Ru(0001), with a quarter layer of O in hcp hollows (2×2), Si atom (in Cl3Si; bonded to 3 Cl, and to 2 Ru of the surface) of the adsorbed product of the step Si2Cl6 → SiCl3* + SiCl3* (SiCl3 = trichlorosilyl), coverage 0.99 per nm²
functional: r2SCAN+rVV10
remark: the product may have lower forms
distance from Si to its nearest bonded Cl neighbour: 2.05 Å
maximum Si–Cl bond length: 2.14 Å
distance from Si to the nearest surface Ru atom: 2.29 Å
Si-Ru bond length to surface (max): 2.95 Å
height above the topmost non-hydrogen atom of the adsorbate-free surface: 1.1 Å

clean InP(110), Si atom (in Cl3Si; bonded to 3 Cl, and to P of the surface) of reacted SiCl4 (split into Cl3Si (on P) and Cl (on In)), coverage 0.68 per nm²
functional: r2SCAN+rVV10
remark: other products may be lower
distance from Si to its nearest bonded Cl neighbour: 2.02 Å
maximum Si–Cl bond length: 2.07 Å
Si–P bond length to the surface: 2.20 Å
height above the topmost non-hydrogen atom of the adsorbate-free surface: 1.4 Å

clean GaAs(110), Si atom (in Cl3Si; bonded to 3 Cl, and to Ga of the surface) of the adsorbed product of the step Si2Cl6 → SiCl3* + SiCl3* (SiCl3 = trichlorosilyl), coverage 0.74 per nm²
functional: r2SCAN+rVV10
remark: the product may have lower forms
distance from Si to its nearest bonded Cl neighbour: 2.05 Å
maximum Si–Cl bond length: 2.13 Å
Si–Ga bond length to the surface: 2.43 Å
height above the topmost non-hydrogen atom of the adsorbate-free surface: 1.9 Å

clean (111) surface of palladium, Si atom (in Cl3Si; bonded to 3 Cl, and to 3 Pd of the surface) of reacted SiCl4 (split into Cl3Si (on Pd) and Cl (on Pd)), coverage 0.95 per nm²
functional: r2SCAN+rVV10
remark: other products may be lower
distance from Si to its nearest bonded Cl neighbour: 2.10 Å
maximum Si–Cl bond length: 2.20 Å
distance from Si to the nearest surface Pd atom: 2.39 Å
Si-Pd bond length to surface (max): 2.44 Å
height above the topmost non-hydrogen atom of the adsorbate-free surface: 1.8 Å

clean (111) surface of rhodium, Si atom (in Cl2Si; bonded to 2 Cl, and to 3 Rh of the surface) of reacted SiHCl3 (split into Cl2Si (on Rh), H (on Rh) and Cl (on Rh)), coverage 1.01 per nm²
functional: r2SCAN+rVV10
remark: other products may be lower
distance from Si to its nearest bonded Cl neighbour: 2.05 Å
maximum Si–Cl bond length: 2.16 Å
distance from Si to the nearest surface Rh atom: 2.26 Å
Si-Rh bond length to surface (max): 2.78 Å
height above the topmost non-hydrogen atom of the adsorbate-free surface: 1.9 Å